{"formula": "dissociation of adsorbed MoOCl3 into adsorbed MoCl3 and O on NH-precovered Mo(110) (10.7 NH per nm²)", "case": "surface cell area 1.12 nm²", "xc": "r²SCAN+rVV10//rev-vdW-DF2", "remark": "the same calculation in rev-vdW-DF2 missed its lab check on clean surfaces' barriers; the layer rearranges into a higher form than its reference, and a lower one may exist; it may split as it lands; further bonds break past the saddle", "intrinsic activation energy of the surface step, from the adsorbed reactant [eV]": 1.12}
{"formula": "surface reaction N(CH3)3_ads → CH3N(CH2)CH3_ads + H_ads on RuAl(110), Al/Ru termination", "xc": "rev-vdW-DF2", "remark": "this method missed its lab check", "intrinsic activation energy of the surface step, from the adsorbed reactant [eV]": 0.60, "energy of the activated complex relative to the reactant in the gas phase [eV]": -0.51}
{"formula": "the reaction SiCl2I* → SiCl2* + I* on Co/Si-terminated CoSi2(110)", "xc": "r²SCAN+rVV10//rev-vdW-DF2", "remark": "the same calculation in rev-vdW-DF2 missed its lab check; the top lies below the separated reactants or products", "intrinsic activation energy of the surface step, from the adsorbed reactant [eV]": -0.02}
{"formula": "surface reaction Si3H8_ad → SiH3SiHSiH3_ad + H_ad on Si-terminated WSi2(112) (tetragonal phase) in the presence of 12.9 coadsorbed O per nm²", "case": "surface cell area 1.24 nm²", "xc": "r²SCAN+rVV10//rev-vdW-DF2", "remark": "the same calculation in rev-vdW-DF2 missed its lab check on clean surfaces' barriers; the surface itself rearranges; it may split as it lands; may include a further rebuilding of the surface", "intrinsic activation energy of the surface step, from the adsorbed reactant [eV]": 1.11}
{"formula": "the reaction OH* → H* + O* on Ru/Si-terminated CsCl-type RuSi(110) precovered with 10.3 O per nm²", "case": "0.97 nm² cell", "xc": "RPBE//rev-vdW-DF2", "remark": "the surface itself rearranges; the layer rearranges into a lower form than its reference; the layer has a lower arrangement that the search missed; counts from the reactant's rearranged layer; may include a further rebuilding of the surface; the barrier may be too low, as DFT didn't follow the whole path", "intrinsic activation energy of the surface step, from the adsorbed reactant [eV]": 1.41}
{"formula": "CCHCHCHC* → CCHCHCC* + H* step on Al-terminated D0₂₃-ZrAl3(110)", "xc": "RPBE//rev-vdW-DF2", "intrinsic activation energy of the surface step, from the adsorbed reactant [eV]": 1.18}
{"formula": "the reaction Ir(EtCp)(cod)* → Ir(cyclo[CCH2CH2CHCHCH2CH2CH])(EtCp)* + H* on Ir(211) precovered with 7.7 NH per nm²", "case": "1.82 nm² cell, cod: 1,5-cyclooctadiene", "xc": "RPBE//rev-vdW-DF2", "remark": "an adsorbed state may be short-lived; the reactant is unbound in this method, so this means little", "intrinsic activation energy of the surface step, from the adsorbed reactant [eV]": 1.45}
{"formula": "*SiHC(CH3)(NCH3)2 → *SiC(CH3)(NCH3)2 + *H over Co(0001)", "xc": "r²SCAN+rVV10//rev-vdW-DF2", "remark": "the same calculation in rev-vdW-DF2 missed its lab check; its magnetic state may differ from rev-vdW-DF2's", "intrinsic activation energy of the surface step, from the adsorbed reactant [eV]": 0.11}